Relaxed structures from a DFT study of one Zr atom on free-standing monolayer 1H-MoS2 with a 21.8° tilt boundary of pentagons and heptagons, with Mo-Mo bonds

They can include metastable forms and reference structures, such as a clean host or a free molecule. Learned potentials proposed many of the starting structures, and made any amorphous part.

A slab (Mo40S80Zr), relaxed in r2SCAN+rVV10:
121
Lattice="16.932 0 0 0 20.971 0 0 0 17" pbc="T T F"
S 4.835 9.436 6.626
S 13.257 9.448 6.605
S 4.835 11.535 6.626
S 13.258 11.522 6.605
S 8.444 5.447 6.748
S 5.465 6.447 6.728
S 2.396 7.429 6.684
S 10.839 7.415 6.695
S 16.341 8.706 6.741
S 1.899 10.485 6.699
S 10.356 10.485 6.696
S 16.341 12.264 6.741
S 2.396 13.541 6.684
S 10.839 13.555 6.695
S 5.465 14.524 6.728
S 8.444 15.524 6.748
S 3.581 1.429 6.757
S 12.165 1.422 6.774
S 9.023 2.252 6.775
S 0.506 2.399 6.783
S 6.088 3.276 6.797
S 14.563 3.361 6.816
S 2.999 4.424 6.767
S 11.465 4.403 6.791
S 16.908 5.513 6.758
S 13.914 6.518 6.757
S 7.879 8.698 6.761
S 7.879 12.272 6.761
S 13.914 14.453 6.757
S 16.908 15.457 6.758
S 2.999 16.546 6.767
S 11.466 16.568 6.791
S 14.564 17.61 6.816
S 6.088 17.694 6.797
S 0.506 18.572 6.783
S 9.023 18.718 6.776
S 3.581 19.542 6.757
S 12.166 19.549 6.774
S 6.531 0 6.851
S 15.192 0 7.012
Mo 7.238 1.81 8.344
Mo 4.25 3.094 8.336
Mo 9.623 4.083 8.326
Mo 1.179 4.172 8.338
Mo 6.665 5.07 8.306
Mo 15.124 5.154 8.329
Mo 3.631 6.137 8.291
Mo 12.074 6.145 8.307
Mo 9.055 7.201 8.287
Mo 0.605 7.255 8.286
Mo 6.086 8.188 8.272
Mo 14.579 8.277 8.282
Mo 3.015 9.075 8.265
Mo 11.453 9.075 8.278
Mo 0.113 10.485 8.266
Mo 8.614 10.485 8.271
Mo 3.015 11.896 8.265
Mo 11.453 11.896 8.278
Mo 14.579 12.694 8.282
Mo 6.086 12.783 8.272
Mo 0.605 13.716 8.286
Mo 9.055 13.769 8.287
Mo 3.631 14.834 8.292
Mo 12.074 14.826 8.307
Mo 15.125 15.817 8.33
Mo 6.665 15.901 8.306
Mo 1.179 16.799 8.339
Mo 9.624 16.888 8.326
Mo 4.251 17.877 8.336
Mo 7.237 19.16 8.344
Mo 4.612 0 8.372
Mo 13.186 0 8.409
Mo 10.43 1.165 8.367
Mo 1.819 1.265 8.355
Mo 15.732 1.987 8.419
Mo 12.754 3.118 8.362
Mo 12.754 17.852 8.362
Mo 15.733 18.984 8.419
Mo 1.819 19.706 8.356
Mo 10.431 19.805 8.367
S 5.465 6.479 9.848
S 7.87 8.714 9.789
S 16.344 8.73 9.809
S 1.901 10.485 9.825
S 10.35 10.485 9.85
S 16.344 12.241 9.809
S 7.87 12.256 9.789
S 5.465 14.492 9.848
S 6.551 0 9.857
S 9.008 2.291 9.915
S 6.093 3.312 9.86
S 14.536 3.438 9.925
S 3.025 4.477 9.868
S 11.448 4.45 9.871
S 8.435 5.483 9.862
S 16.911 5.582 9.87
S 13.909 6.561 9.852
S 10.83 7.444 9.883
S 2.402 7.459 9.873
S 4.83 9.439 9.908
S 4.829 11.532 9.908
S 2.402 13.512 9.873
S 10.83 13.527 9.883
S 13.909 14.41 9.852
S 16.911 15.389 9.87
S 8.435 15.487 9.862
S 3.025 16.494 9.868
S 11.448 16.521 9.871
S 14.537 17.533 9.925
S 6.093 17.659 9.861
S 9.008 18.68 9.914
S 15.117 0 9.984
S 3.583 1.472 9.956
S 12.122 1.459 9.986
S 0.519 2.53 10.013
S 13.254 9.45 9.951
S 13.254 11.52 9.951
S 0.519 18.441 10.013
S 3.584 19.499 9.956
S 12.123 19.511 9.986
Zr 0.588 0 10.395

A slab (Mo40S80Zr, net moment 2 μB), relaxed in r2SCAN+rVV10:
121
Lattice="16.932 0 0 0 20.971 0 0 0 17" pbc="T T F"
S 4.816 9.394 6.538
S 13.26 9.442 6.514
S 4.869 11.49 6.527
S 13.269 11.513 6.503
S 5.42 6.425 6.648
S 2.371 7.397 6.631
S 10.82 7.425 6.61
S 1.914 10.454 6.616
S 10.363 10.494 6.596
S 16.365 12.229 6.649
S 7.918 12.289 6.647
S 2.439 13.499 6.578
S 10.871 13.568 6.595
S 13.928 14.399 6.65
S 5.519 14.489 6.615
S 0.023 15.408 6.647
S 8.493 15.539 6.645
S 3.058 16.493 6.641
S 0.638 18.504 6.636
S 3.58 19.526 6.642
S 6.54 -0.001 6.738
S 3.522 1.428 6.697
S 9.002 2.273 6.684
S 6.05 3.284 6.702
S 2.931 4.403 6.74
S 11.45 4.415 6.746
S 8.42 5.462 6.664
S 13.894 6.542 6.701
S 7.852 8.718 6.672
S 16.35 8.682 6.682
S 11.518 16.598 6.734
S 14.543 17.504 6.684
S 6.136 17.688 6.675
S 9.085 18.733 6.696
S 12.191 1.426 6.824
S 0.449 2.371 6.828
S 16.898 5.483 6.751
S 12.273 19.604 6.822
S 14.517 3.402 6.85
S 15.286 20.958 7.5
Mo 7.206 1.823 8.24
Mo 6.638 5.07 8.219
Mo 3.605 6.118 8.242
Mo 12.04 6.178 8.246
Mo 9.032 7.225 8.198
Mo 6.063 8.159 8.187
Mo 14.568 8.304 8.215
Mo 3.013 9.05 8.195
Mo 11.444 9.086 8.187
Mo 0.133 10.469 8.187
Mo 8.62 10.52 8.169
Mo 3.051 11.864 8.169
Mo 11.466 11.901 8.178
Mo 6.128 12.75 8.165
Mo 14.597 12.659 8.187
Mo 0.648 13.68 8.182
Mo 9.086 13.781 8.184
Mo 3.687 14.795 8.175
Mo 12.106 14.817 8.218
Mo 15.156 15.739 8.215
Mo 6.704 15.891 8.19
Mo 1.252 16.752 8.219
Mo 9.657 16.892 8.245
Mo 4.289 17.846 8.204
Mo 7.267 19.161 8.237
Mo 1.823 1.206 8.343
Mo 10.364 1.166 8.299
Mo 4.233 3.089 8.263
Mo 9.589 4.105 8.253
Mo 15.091 5.222 8.312
Mo 0.599 7.241 8.252
Mo 12.819 17.839 8.335
Mo 15.864 18.725 8.253
Mo 1.87 19.716 8.282
Mo 10.457 19.792 8.327
Mo 4.627 20.951 8.26
Mo 12.693 3.178 8.382
Mo 1.14 4.137 8.352
Mo 13.127 0.083 8.584
Mo 15.651 2.147 8.562
S 7.849 8.746 9.69
S 16.338 8.745 9.747
S 1.921 10.481 9.746
S 16.369 12.227 9.716
S 7.904 12.275 9.692
S 5.514 14.466 9.731
S 3.089 16.456 9.749
S 6.121 17.645 9.739
S 6.558 20.962 9.749
S 8.939 2.314 9.827
S 6.075 3.313 9.776
S 3.02 4.453 9.832
S 11.37 4.523 9.837
S 8.4 5.51 9.777
S 5.452 6.465 9.779
S 13.864 6.637 9.806
S 2.4 7.453 9.827
S 10.79 7.484 9.805
S 4.829 9.415 9.828
S 10.35 10.504 9.752
S 4.869 11.506 9.809
S 2.449 13.488 9.767
S 10.85 13.529 9.787
S 13.938 14.369 9.76
S 0.03 15.355 9.756
S 8.458 15.488 9.765
S 11.48 16.499 9.8
S 14.621 17.437 9.839
S 9.01 18.667 9.838
S 3.641 19.459 9.833
S 3.624 1.442 9.868
S 16.896 5.588 9.863
S 13.237 9.467 9.874
S 13.258 11.532 9.867
Zr 16.71 20.782 9.884
S 11.907 1.55 10
S 14.455 3.64 9.974
S 0.645 18.419 9.966
S 12.113 19.477 10.01
S 0.587 2.399 10.076
S 14.615 0.76 10.497

A slab (Mo40S80Zr, net moment 2 μB), relaxed in r2SCAN+rVV10:
121
Lattice="16.932 0 0 0 20.971 0 0 0 17" pbc="T T F"
S 3.902 1.432 6.823
S 13.265 9.451 6.822
S 13.265 11.52 6.823
S 3.902 19.538 6.824
S 12.026 1.465 6.902
S 9.026 2.375 6.901
S 14.427 3.463 6.873
S 11.425 4.476 6.944
S 8.44 5.534 6.938
S 5.429 6.49 6.935
S 2.371 7.411 6.905
S 10.833 7.458 6.9
S 4.79 9.436 6.854
S 1.874 10.486 6.932
S 10.352 10.486 6.922
S 4.792 11.533 6.855
S 10.835 13.514 6.901
S 2.372 13.56 6.906
S 5.43 14.48 6.936
S 8.441 15.437 6.939
S 11.426 16.495 6.946
S 14.428 17.508 6.874
S 9.027 18.596 6.902
S 12.027 19.506 6.903
S 6.833 0 7.012
S 14.899 0 6.965
S 0.521 2.147 6.997
S 6.16 3.392 6.95
S 3.002 4.383 6.957
S 16.916 5.423 6.959
S 13.91 6.55 6.956
S 7.848 8.731 6.982
S 16.352 8.682 6.971
S 7.85 12.242 6.982
S 16.353 12.289 6.971
S 13.911 14.421 6.957
S 16.917 15.548 6.96
S 3.003 16.587 6.958
S 6.161 17.579 6.951
S 0.522 18.823 6.998
Zr 0.006 0 8.501
Mo 4.939 0 8.501
Mo 13.022 0 8.502
Mo 2.341 1.182 8.5
Mo 10.31 1.181 8.502
Mo 7.331 1.928 8.501
Mo 15.404 2.098 8.501
Mo 4.374 3.121 8.5
Mo 12.668 3.154 8.501
Mo 1.178 4.022 8.499
Mo 9.617 4.144 8.5
Mo 6.676 5.147 8.499
Mo 15.084 5.126 8.499
Mo 3.603 6.109 8.498
Mo 12.062 6.17 8.499
Mo 0.594 7.183 8.498
Mo 9.053 7.249 8.499
Mo 6.053 8.207 8.498
Mo 14.582 8.278 8.498
Mo 2.975 9.063 8.497
Mo 11.46 9.085 8.499
Mo 0.102 10.486 8.498
Mo 8.603 10.487 8.499
Mo 2.977 11.907 8.498
Mo 11.461 11.886 8.499
Mo 14.582 12.693 8.499
Mo 6.055 12.762 8.499
Mo 9.054 13.723 8.5
Mo 0.595 13.788 8.499
Mo 12.063 14.801 8.501
Mo 3.604 14.861 8.499
Mo 6.676 15.824 8.501
Mo 15.085 15.845 8.501
Mo 9.618 16.827 8.502
Mo 1.179 16.949 8.5
Mo 4.375 17.85 8.501
Mo 12.669 17.817 8.502
Mo 15.405 18.873 8.502
Mo 7.332 19.043 8.502
Mo 2.341 19.789 8.5
Mo 10.311 19.789 8.503
S 6.832 0.001 9.991
S 14.9 0 10.039
S 0.522 2.148 10.003
S 6.16 3.393 10.05
S 3.002 4.385 10.041
S 16.916 5.424 10.039
S 13.911 6.551 10.042
S 7.848 8.731 10.015
S 16.352 8.683 10.025
S 7.849 12.241 10.016
S 16.353 12.288 10.026
S 13.912 14.42 10.044
S 16.918 15.546 10.04
S 3.003 16.586 10.042
S 0.523 18.823 10.004
S 12.026 1.466 10.101
S 9.025 2.376 10.101
S 14.428 3.464 10.128
S 11.425 4.477 10.056
S 8.439 5.535 10.061
S 5.429 6.492 10.063
S 2.371 7.412 10.091
S 10.833 7.458 10.098
S 4.79 9.436 10.141
S 1.874 10.485 10.064
S 10.352 10.485 10.075
S 4.791 11.533 10.142
S 10.834 13.513 10.099
S 2.372 13.559 10.092
S 5.43 14.478 10.063
S 8.44 15.436 10.063
S 11.426 16.494 10.057
S 14.429 17.507 10.129
S 6.161 17.578 10.051
S 9.026 18.595 10.102
S 12.027 19.505 10.102
S 3.901 1.433 10.177
S 13.265 9.451 10.174
S 13.266 11.519 10.175
S 3.901 19.538 10.178
